Calculated properties

r2SCAN+rVV10 run on GaF3(01-12) with one added GaF3 unit, added Ga atom (originally bonded to 6 F) carrying 1 I (the surface has 1 F fewer), 2.01 nm² cell finished: Ga Bader charge = 1.83 e, outward relaxation of the Ga atom = 0.12 angstrom, minimum Ga-surface bond length = 1.93 angstrom, remaining surface coordination of the Ga atom, ligands excluded = 4
r²SCAN run on BeTe (F-43m), in tension along [111], other stresses relaxed finished: transverse strain along [1-10] at 15% tensile strain = -1.3 %
r2SCAN with semicore states run on amorphous Ga-Zn oxide (Ga:Zn = 1:5), Zn atom (bonded to 4 O at 1.92 to 2.02 Å) (the higher in coupling of 2 such), defect-free, quenched sample 5 (remark: such values missed their lab check; a learned potential made the glass; the sign means little, as η is near 1) finished: ⁶⁷Zn quadrupole coupling constant (C_Q) = -12.1 MHz
r2SCAN ΔSCF on r2SCAN+rVV10 geometries run on adsorbate-free Ge(100) with buckled Ge-Ge dimers in a p(2×2) arrangement, O atom (bonded to H and C) of intact adsorbed EtCOOH, coverage 0.78 × 10¹⁴ cm⁻² (remark: not checked against measurements) finished: initial-state part of the O 1s shift (relative to O bonded to H and C in gaseous EtCOOH) = 1.40 eV
ωB97X-D3(BJ) run on gaseous triplet RhH(O)(PF3)3 (remark: a species has a lower, rearranged form; a species is a high-lying triplet, not what would really form) finished: μ = 1.41 D
optB86b-vdW on r2SCAN geometries run on OsAl (Pm-3m), Ni impurity, element-rich limits at μi = μi(pure element) or where a vacancy formation energy reaches zero, other compounds neglected (remark: the same calculation in r2SCAN missed its lab check; this route is in doubt) finished: Q (V_Os mechanism, equilibrium, Os-rich, from the most stable site) = 4.14 eV, activation energy for Al-vacancy-mediated diffusion at equilibrium under Os-rich conditions, referenced to the most stable site = 6.91 eV, activation energy for Os-vacancy-mediated diffusion at equilibrium under Al-rich conditions, referenced to the most stable site = 3.40 eV, Q (V_Al mechanism, equilibrium, Al-rich, from the most stable site) = 9.12 eV
LAK on r2SCAN geometries run on a-GaZnO (Ga:Zn = 1:1), O atom (bonded to 2 Ga and 2 Zn; 3.75 Å from the defect) at interstitial H (charge +1; as a hydroxyl; nearest metals Ga at 2.3 Å, Zn at 2.4 Å, Zn at 2.5 Å, Ga at 2.7 Å and Ga at 2.8 Å) (remark: such values missed their lab check; a learned potential made the glass; the sign means little, as η is near 1) finished: oxygen-17 quadrupolar coupling C_Q = -3.46 MHz
LAK run on interstitial H in a stack of monoclinic HfO2(010) between TiN(001) electrodes with 7.5 more O per nm², 3.9 Å inside the electrode from interface 2, 9.4×10¹³ per cm² (remark: one site in one model; only metastable here; not checked against measurements) finished: defect formation energy for electrons exchanged with the electrode Fermi level, with respect to H2 molecules = 2.24 eV
HSE06 on r2SCAN geometries run on a-GaZnO (Ga:Zn = 2:1), Zn atom (bonded to 4 O; 3.34 Å from the defect) at interstitial H (charge +1; as a hydroxyl; nearest metals Ga at 2.2 Å, Ga at 2.4 Å, Ga at 2.6 Å, Ga at 3.1 Å and Zn at 3.3 Å) (remark: such values missed their lab check; a learned potential made the glass) finished: ⁶⁷Zn quadrupole coupling constant (C_Q) = 16.7 MHz
r2SCAN-D4//ωB97X-D3(BJ) run on gas-phase dissociative ionization e⁻ + La(NH2)(NMe2)2 → La(NMe2)2⁺ + NH2 + 2 e⁻ (remark: not checked against measurements) finished: thermodynamic threshold energy at 0 K = 8.37 eV
HSE06 run on 4H-SiC, Mg–B complex (Mg_Si–B_Si), 4H polytype, charge -2, spin 1/2, on the quasi-cubic site of Si and the quasi-cubic site of Si, about C1 symmetry, nucleus: Si with 4 C at 1.87 to 1.90 Å, 4.36 Å from the atom with the most spin (remark: the isotropic part lacks core polarization) finished: isotropic hyperfine constant a(²⁹Si) = -12.0 MHz, anisotropic ²⁹Si hyperfine constant b (A∥ = a + 2b) = -2.56 MHz
harmonic transition-state theory on RPBE//rev-vdW-DF2 run on Ru(chd)(CO)3* → Ru(CO)3* + chd* on Ru(10-15), chd: 1,3-cyclohexadiene (remark: the barrier may be far too high, as the path may not begin at the reactant's lowest pose; it probably has a faster way to split; DFT didn't follow the whole path) finished: log10 k_fwd (s⁻¹) at 200 °C = -1.9, log10 k_fwd (s⁻¹) at 300 °C = 0.5, log10 k_fwd (s⁻¹) at 400 °C = 2.2